Computed values

a single Pt adatom at a close-packed step of Mo(110) was studied in transition-state theory on PBEsol with r²SCAN+rVV10's prefactor (remark: the same calculation in r2SCAN+rVV10 missed its lab check on barriers; the prefactor is assumed, and may be tenfold off), where its step-edge exchange rate per path for adatom descent at 25 °C equals 0.0048 s⁻¹, its step-edge exchange rate per path for adatom descent at 100 °C equals 3.7 s⁻¹, its step-edge exchange rate per path for adatom descent at 250 °C equals 7000 s⁻¹ and its step-edge exchange rate per path for adatom descent at 400 °C equals 460000 s⁻¹.